Crystal; System; Theory; Remark; G(TS2, 2 H transfers) − G(separated reactants) at 25 °C [kJ/mol]
aqueous Si-N acid hydrolysis of SiF3-N(SiH3)2 (SiN cluster model) with H3O⁺; 3 further explicit waters, etchant at 1 mol/L, associative path; ωB97M-V/C-PCM//B3LYP-D4; "this method missed its lab check; in ωB97M-V/SMD it lies below a neighboring minimum, so is no barrier from that side"; 82.1